First-principles data

At the DFT (r2SCAN) level, the Cu-C pair (Cu on Mo's site and interstitial C) in Mo (Im-3m) (108-site supercell) shows a Cu-C distance (in the most stable configuration found) of 1.89 Å. According to LC-ωPBE-D3(BJ)/SMD//B3LYP-D4, the aqueous cleavage of the Si-O bond of Si(OH)3-OC2H5 (a cluster model of deposited SiO2) by HF (3 further explicit waters, etchant at 1 mol/L, associative path) (remark: this method missed its lab check; the change with temperature is unreliable) has a log10 of the Eyring rate per bond in s⁻¹ (80 °C, 1 mol/L of etchant) of 0.8. At the r²SCAN+rVV10 level, a single Mn adatom on Ir(111) under 3% of biaxial tension shows a distance to the nearest Ir atom (at its lowest site) of 2.52 Å, a height above the clean surface's outermost atom (at its lowest site) of 1.87 Å, a Bader charge (at its lowest site) of 0.81 e, a magnitude of its Hirshfeld spin moment (at its lowest site) of 4.40 μB and an energy in the hcp hollow less that in the fcc hollow of -0.115 eV. According to HSE06 on r²SCAN geometries, Mo_i in amorphous Al2SiO5 (q = +2, midgap Fermi level, mean over the most stable site in each supercell) (remark: not checked against measurements; a learned potential made the glass) has a solution energy (against a free Mo atom) of -3.42 eV. According to optB88-vdW//rev-vdW-DF2, the reaction Si3H8* → SiH3SiH2* + SiH3* on Co/Si-terminated CoSi(100) precovered with 8.5 Cl per nm² (1.17 nm² cell) (remark: the same calculation in rev-vdW-DF2 missed its lab check on clean surfaces' barriers; the surface itself rearranges; it may split as it lands; no saddle, and the path may rise further) has an energy of the proposed path's top above the adsorbed reactant of 2.70 eV. At the hybrid DFT (HSE06) level, a molybdenum dopant on an aluminum site in AlN (charge +1, spin 1, about C3v symmetry, nucleus: N with 3 Al at 1.91 Å and 1 Mo at 2.06 Å, 2.06 Å from the atom with the most spin) shows an isotropic ¹⁴N hyperfine coupling a of -2.17 MHz, an axial ¹⁴N hyperfine coupling b (A∥ = a + 2b) of -1.18 MHz, a quadrupole coupling eQVzz/h of ¹⁴N of 0.79 MHz, a field-gradient asymmetry η of 0.00, a net spin on the atom (in its Voronoi cell) of 0.081 electrons and a net s spin on the atom (in its PAW sphere) of -0.001 electrons. According to PBEsol ΔSCF on r²SCAN+rVV10 geometries, a C atom (bonded to 3 F and C; C-F 1.33 to 1.35 Å, C-C 1.55 Å) of intact adsorbed hexafluoroacetylacetone (enol) on pristine (010) facet of β-phase Ga2O3 (adsorbed at a surface density of 0.73 × 10¹⁴ per cm²) (remark: not checked against measurements; the surface is metastable, as it has a lower form; at best metastable, as a reacted form is lower; a bond of the surface opens) has a core-level C 1s binding-energy shift (relative to C bonded to 3 F and C in gaseous Hhfac, 1.32, 1.34, 1.35 and 1.54 Å from its heavy neighbours) of -0.97 eV. According to DFT (r2SCAN), chlorine interstitial migration in TaB2 (No. 191) (remark: not checked against measurements; the real crystal is probably full of vacancies, unlike this ideal one; the small cell strains the interstitial, raising its energy; the small cell strains the saddle, raising its energy) has a migration barrier for diffusion within the (001) plane (without zero-point energy) of 0.91 eV and a migration barrier for diffusion within the (001) plane (with zero-point energy) of 0.89 eV.